{"compound": "4H-SiC", "space_group": "P63mc", "system": "Pt on Si's site, on the hexagonal site of Si, net spin 0 μB at charge +2 and 1 μB at charge +1", "method": "DFT (r2SCAN)", "remark": "such values missed their lab check", "full width at half maximum of the emission band at 0 K for electron capture at charge +2 [eV]": 0.34}